ordered SrSe₀.₇₅Te₀.₂₅ in I4/mmm was studied in PET-MAD-S 1.6 (machine-learned potential) (remark: without LO-TO splitting), where its top zone-centre optical mode equals 164 1/cm.
Within PBEsol, BaSrH3I in C2/m (on the lattice of BaSrH3Br) (remark: without LO-TO splitting) is found to have a top zone-centre optical mode of 1004 1/cm.
Within r2SCAN, Al₃As₂Sb in Imm2 (remark: without LO-TO splitting) is found to have a top zone-centre optical mode of 354 1/cm.
Within HSE06+D3(BJ), ZrTe₂S₆ in C2/m (-1% isotropic strain within the (001) plane) (remark: without LO-TO splitting) is found to have a top zone-centre optical mode of 330 1/cm.
Sn₂OFBr in Cmme (shear strain of +5.4% between the [010] and [001] directions) was studied in r2SCAN (remark: without LO-TO splitting), where its top zone-centre optical mode equals 427 1/cm.
Within PBEsol, TeN2 in Fd-3m (on the lattice of WN2) (remark: without LO-TO splitting) is found to have a top zone-centre optical mode of 1195 1/cm.
Hg₂MgTe₃ in Imm2 was studied in PBEsol+D3(BJ) (remark: without LO-TO splitting), where its top zone-centre optical mode equals 265 1/cm.
ordered HgSe₀.₂₅Te₀.₇₅ in I4̄2m was studied in r2SCAN (remark: without LO-TO splitting), where its top zone-centre optical mode equals 153 1/cm.
Within EAM (force field), Al₃CoTa₂ in R3̄m (remark: doubtful: it relaxed to a cell whose proportions differ from the given one's by over 8%; without LO-TO splitting) is found to have a top zone-centre optical mode of 453 1/cm.
AuPd₃ in I4/mmm was studied in SevenNet-0 (machine-learned potential) (remark: without LO-TO splitting), where its top zone-centre optical mode equals 157 1/cm.
Pd₂YLa in Amm2 was studied in SevenNet-0 (machine-learned potential) (remark: without LO-TO splitting), where its top zone-centre optical mode equals 119 1/cm.
Mn2GaC MAX phase in P63/mmc was studied in HSE06 (remark: without LO-TO splitting), where its top zone-centre optical mode equals 572 1/cm.